Simulation summary

Calculations on TiRh5Si [P4/mmm] with r2SCAN yield a volume of 14 Å³ per atom.
With r2SCAN, we obtain for Sr(AsF6)F [No. 2] an elastic constant (C11) of 80.3 GPa, an elastic constant (C12) of 22.6 GPa, an elastic constant (C13) of 10.2 GPa, an elastic constant (C22) of 63.1 GPa, an elastic constant (C23) of 40.1 GPa and an elastic constant (C33) of 47.6 GPa.
Calculations on K3PmHo2Se6 [No. 12] with HSE06 (remark: 4f levels left out) yield a computed least direct gap of 3.20 eV.
Calculations on SbPO4 [P21/m] with r2SCAN+rVV10 yield an elastic constant (C46) of 4.2 GPa.